Calculated properties

Compound	Symmetry	Case	Functional	Remark	Fermi surface area summed over both spins [Å⁻²]	Mean Fermi velocity [×10⁵ m/s]	Density of states at the Fermi level [states/(eV atom)]
B2 NiAl	Pm-3m	-	r²SCAN	not checked against measurements	42.0	7.90	0.395
C54 Ge2Ti	-	a < b < c axis setting	r²SCAN + SOC	not checked against measurements	21.4	7.32	0.325
Al5W	P6_322, hexagonal	-	TASK	not checked against measurements	12.0	8.84	0.133
CaGe2Pt2	P4/nmm, tetragonal	-	RPBE	not checked against measurements; the lattice has imaginary phonons at 295 K in one or more functionals	22.6	6.06	0.473
Heusler AlCu2Hf	Fm-3m, cubic	-	r²SCAN + SOC	not checked against measurements	25.9	8.16	0.287
hcp Zn	-	-	r²SCAN	not checked against measurements	32.4	16.4	0.187
D022 Ni3Ta	I4/mmm, tetragonal	-	TASK	not checked against measurements	22.8	5.42	0.346
MgAg2In	Fm-3m	-	r²SCAN	not checked against measurements; the lattice has imaginary phonons at 295 K in one or more functionals	25.2	14.7	0.201
hexagonal close-packed Pb	-	-	RPBE	not checked against measurements; the lattice has imaginary phonons at 295 K in one or more functionals	33.6	12.2	0.610
CrB-type AlHf	Cmcm, orthorhombic	-	HSE06	not checked against measurements	23.9	7.04	0.424
Re3B	Cmcm	-	PBEsol	not checked against measurements; the lattice has imaginary phonons at 295 K in one or more functionals	33.2	4.99	0.578
FeB-type SiTi	-	-	PBEsol	not checked against measurements	10.2	3.76	0.252
Al2Mg	I4_1/amd, tetragonal	-	TASK	not checked against measurements	36.1	12.0	0.358
Ga	Cmcm, orthorhombic	-	r²SCAN	not checked against measurements; the lattice has imaginary phonons at 295 K in one or more functionals	42.6	16.7	0.309
Cu2As	P4/nmm	-	HSE06	not checked against measurements	28.6	10.1	0.256
GeRh3Y2	R-3m, rhombohedral	-	PBEsol	not checked against measurements	23.6	5.03	0.575
Ni4SiY	Cmmm, orthorhombic	cell chosen so that a < b	PBEsol	not checked against measurements	28.2	4.33	0.607
ScRu3C	Pm-3m	-	PBEsol	not checked against measurements	25.1	4.49	0.607
gamma′-AlCu3	-	cell chosen so that a < b	r²SCAN	not checked against measurements	39.7	10.5	0.309
fluorite-type Ga2Pt	-	-	r²SCAN	not checked against measurements	37.6	11.9	0.356
BiPd	P6_3/mmc, hexagonal	-	RPBE	not checked against measurements	28.8	9.62	0.501
L12 Ag3Mg	-	-	HSE06	not checked against measurements	35.3	15.5	0.251
B2 PdAl	Pm-3m	-	r²SCAN	not checked against measurements	37.7	11.4	0.295
Au2Be	I4/mmm, tetragonal	-	RPBE	not checked against measurements	34.0	12.3	0.266